Calculated properties

Formula  Symmetry  System  Functional  Remark  Result
V₂LuO₆  #12  -  DFT-PBEsol  -  formation enthalpy -2.70 eV atom⁻¹
Ba2MgSe2F2  P-4m2  -  MS0  -  formation enthalpy -2.73 eV atom⁻¹
Y₂O  #164  keeping the Sc₂O lattice  DFT (r2SCAN)  -  compression modulus 185 GPa
NiRh₄Zr₃  #123  -  MS1  doubtful: the average over energy may be far from the value at the Fermi level itself, and can even change the other way  density of electronic states g(E) within roughly 0.2 eV on either side of the Fermi level 0.549 states/eV per atom
Pt₃C  #182  -  PET-OMat-S (machine-learned potential)  without LO-TO splitting  top zone-centre optical mode 483 cm^-1
AgRuP  #216  -  DFT (r2SCAN)  -  mass per unit volume 8.618 g/cm^3; average nearest-neighbour interatomic distance 2.467 Å; length of lattice vector a 5.697 Å; mean Ag-site bond distance (CN = 4) 2.467 Å
Nb3VO8  Pmmm  -0.8% uniaxial strain along [100]  DFT-PBEsol  -  net magnetic moment μ 0.18 μB/atom
Re₂Ti₂S₃Te₅  #156  -  rVV10  doubtful  net magnetic moment μ 0.05 μB/atom
Sn₂NbTaZrHf  #39  -  rev-vdW-DF2  -  calculated E_gap 0.00 eV
Fe₂LaBaO₆  #123  -  hybrid DFT (HSE06)  -  net magnetic moment μ 0.90 μB/atom
Co₆Ta₇  #166  pressure: 6 GPa  DFT (r2SCAN)  -  length of lattice vector a 4.896 Å; unit-cell edge length c 25.85 Å; mass per unit volume 15.04 g/cm^3; average nearest-neighbour interatomic distance 2.519 Å; minimum first-shell coordination distance d_min of Co 2.391 Å; largest Co–ligand distance in the first coordination shell 2.979 Å
Sn₄SSe₆Te  #156  +1.5% [112̄0] uniaxial strain  HISS  -  density of electronic states g(E) within roughly 0.4 eV on either side of the Fermi level 0.090 states/eV per atom